compound	system	theory	remark	result
amorphous SiO2 with 4.1 OH per nm², carrying the product of O-H* + MoCp2H2 → O-MoH(C5H5)2* + H2	reaction MoH(C5H5)2* + H2 → MoH2(C5H5)2* + H* (with that H on an atom that held the fragment), 1.45 nm² cell, gas at 10 Pa	transition-state theory on r²SCAN+rVV10	not checked against measurements; an approximate top, which may be no true saddle; one patch of a glass that a learned potential made; the precursor's own reaction is doubtful; the slab has a lower form	Arrhenius activation energy of the reaction from the adsorbed state at 250 °C 1.22 eV; log10 of the first-order pre-exponential factor for reaction of the adsorbed species in s⁻¹ at 250 °C 11.6; log10 of the forward rate constant from the adsorbed state (s⁻¹) at 250 °C -0.1; log₁₀ of the forward reaction rate per surface site (s⁻¹) at 250 °C, back reaction ignored -7.6
β-Si3N4(0001) surface with OH and NH densities of 6.0 and 6.0 nm⁻², respectively	reaction O-H* + MoO2Cl2 → O-MoO2Cl* + HCl at a full inhibitor layer of bis(dimethylamino)dimethylsilane (bound by SiMe2(NMe2)2 + H* → SiC4H12N* + C2H7N; 2.0 per nm²), 1.50 nm² cell, gas at 10 Pa	transition-state theory on HSE06-D3(BJ)//r²SCAN+rVV10	not checked against measurements; an unconfirmed saddle; the slab has a lower form; with estimated vibrations	Arrhenius activation energy of the reaction from the adsorbed state at 400 °C 1.67 eV; log10 of the forward rate constant from the adsorbed state (s⁻¹) at 400 °C 0.7; log10 of the rate constant of the reverse reaction in s⁻¹ at 400 °C 7.0; log10 of the reactive sticking probability at 400 °C -12.9